Simulation summary

Mg3Ir2RuIn3 [P-62m]
functional: SevenNet-l3i5 (machine-learned potential)
volume: 17.8 Å³/atom

RhPt2Zn [P4/mmm]
functional: PET-MAD-S 1.6 (machine-learned potential)
volume: 14.4 Å³/atom

HfPtSe<sub>3</sub>Te [P3m1], (0001) biaxial strain, ε = +0.75%
functional: HSE06+D3(BJ)
volume: 23.2 Å³/atom

AuGaSe<sub>2</sub> [P4<sub>2</sub>/m]
functional: DFT-PBEsol
volume: 29.2 Å³/atom

CaLaZnTaO<sub>6</sub> [Cm]
functional: DFT-PBEsol
volume: 12.3 Å³/atom

ordered Cd<sub>0.5</sub>Hg<sub>0.25</sub>Zn<sub>0.25</sub>Te [P3m1]
functional: BLYP
volume: 37.4 Å³/atom

AuCuIn<sub>2</sub>Te<sub>4</sub> [I-42m]
functional: DFT (LDA)
volume: 30.2 Å³/atom

Hf<sub>2</sub>RhNiCu<sub>2</sub>Al<sub>2</sub> [P-4m2]
functional: hybrid DFT (HSE06)
volume: 14.8 Å³/atom